DFT results

- Ga2 Hf1 Zr2 (P4/mbm, no. 127), Al substitutional on Ga (AlGa), 1 in 12: GGA-PBEsol density of states within about 0.4 eV of the Fermi energy 1.021 states/eV per atom
- ordered CaPb₂Se₁.₅S₁.₅ (Pmmm, no. 47): HSE density 6.348 g/cm^3, mean nearest-neighbour (NN) spacing 2.965 Å, unit-cell edge length a 4.230 Å, b lattice parameter 6.018 Å, unit-cell parameter c 12.76 Å, average nearest-neighbor distance around S (CN = 6) 3.004 Å